crystal & space group & system & functional & remark & result \\
\hline
HfPdGeSi & Pmn2_1 & lattice parameters set to TiPdGeSi values & DFT (PBEsol) & - & min. optical phonon freq. at Γ (imag. as negative) 83.59 1/cm \\
Ba3In3Ge2SbO14 & P321 & - & r2SCAN meta-GGA & - & min. optical phonon freq. at Γ (imag. as negative) -47.63 1/cm; relative permittivity εr (electronic contribution, averaged over directions) 3.406; directionally averaged long-wavelength refractive index 1.845; birefringence n∥ − n⊥ relative to the optic axis 0.030 \\
ordered KMg0.5Cd0.5P & P-4m2 & - & DFT (PBEsol) & - & min. optical phonon freq. at Γ (imag. as negative) 97.27 1/cm \\
rhombohedral Se & R-3 & external pressure of 8 GPa & DFT-LDA & - & min. optical phonon freq. at Γ (imag. as negative) 106.5 1/cm \\
ordered Zn0.2Cd0.8S0.2Se0.8 & Imm2 & sheared by +1.5% between the [100] and [010] axes & MACE-MPA-0 (machine-learned potential) & - & min. optical phonon freq. at Γ (imag. as negative) 32.92 1/cm \\
Be2ZnCdTe4 & Pc & - & SevenNet-0 (machine-learned potential) & - & min. optical phonon freq. at Γ (imag. as negative) 39.28 1/cm \\
NbAg5 & P4/mmm & - & HSE06 hybrid DFT & - & min. optical phonon freq. at Γ (imag. as negative) 49.63 1/cm \\
TiCuZnGe & Pmmm & - & DFT (PBEsol) & - & min. optical phonon freq. at Γ (imag. as negative) 128.4 1/cm \\
BaCu2O2 & I4_1/amd & - & r2SCAN meta-GGA & - & min. optical phonon freq. at Γ (imag. as negative) 50.02 1/cm; Tr(κL)/3 at 300 K 3.177 W m-1 K-1; phonon thermal conductivity perpendicular to the c-axis at 300 K 3.551 W m-1 K-1; c-axis component of the lattice thermal conductivity tensor at 300 K 2.428 W m-1 K-1; mean κ_lat of the monoisotopic crystal at T = 300 K 3.198 W m-1 K-1 \\
Pt3Te5Se & R3 & - & r2SCAN+D3(BJ) & - & min. optical phonon freq. at Γ (imag. as negative) 86.01 1/cm \\
LaAlIn2O6 & R-3 & - & SevenNet-0 (machine-learned potential) & - & min. optical phonon freq. at Γ (imag. as negative) 105.4 1/cm \\
AlCoF6 & R-3 & - & r2SCAN meta-GGA & doubtful: the run may have ended in a false, metastable or unconverged electronic or spin state & min. optical phonon freq. at Γ (imag. as negative) -817.6 1/cm \\
CuSc3P2Te2 & P-4m2 & - & r2SCAN meta-GGA & - & min. optical phonon freq. at Γ (imag. as negative) 43.61 1/cm \\
CdSc3C & Pm-3m & - & MACE-MPA-0 (machine-learned potential) & - & min. optical phonon freq. at Γ (imag. as negative) 123.8 1/cm \\
LiSc2TaO6 & R3 & - & MACE-MPA-0 (machine-learned potential) & - & min. optical phonon freq. at Γ (imag. as negative) 133.0 1/cm \\
Ga4BSb5 & Imm2 & - & PET-OMAD-S (machine-learned potential) & - & min. optical phonon freq. at Γ (imag. as negative) 43.79 1/cm \\